DFT results

## the gas-phase dissociation Nb(O)Me2 → Nb(O)Me + CH3
ωB97M-V//ωB97X-D3(BJ) results
remark: not checked against measurements
bond dissociation energy at 0 K: 3.01 eV

## the gas-phase dissociation SF → S + F
CCSD(T)//ωB97X-D3(BJ) results
remark: not checked against measurements
bond dissociation energy at 0 K: 3.55 eV

## gas-phase dissociation Mo(Me-amd)2 → Mo(Me-amd) + Me-amd, Me-amd: N,N'-dimethylacetamidinato
ωB97M-V//ωB97X-D3(BJ) results
remark: not checked against measurements
bond dissociation energy at 0 K: 4.81 eV

## the gas-phase dissociation RuO3F2 → RuO2F2 + O
r2SCAN-D4//ωB97X-D3(BJ) results
remark: not checked against measurements
bond dissociation energy at 0 K: 2.76 eV

## loss of CF3 from Al(CF3)3 to give Al(CF3)2 in the gas phase
ωB97M-V//ωB97X-D3(BJ) results
remark: not checked against measurements
bond dissociation energy at 0 K: 3.30 eV

## gas-phase dissociation InMe2(acac) → InMe2 + acac, acac: acetylacetonato
ωB97M-V//ωB97X-D3(BJ) results
remark: not checked against measurements
bond dissociation energy at 0 K: 4.11 eV

## gas-phase dissociation (SiMe2OMe)2O → CH3OSi(CH3)OSi(CH3)2OCH3 + CH3, parent molecule: 1,3-dimethoxytetramethyldisiloxane
B2GP-PLYP-D3(BJ)//ωB97X-D3(BJ) results
remark: not checked against measurements
bond dissociation energy at 0 K: 3.97 eV

## the gas-phase dissociation TaCl4(OEt) → TaCl4 + OEt
PBE0-D3(BJ)//ωB97X-D3(BJ) results
remark: not checked against measurements; a structure keeps a stray imaginary mode
bond dissociation energy at 0 K: 3.94 eV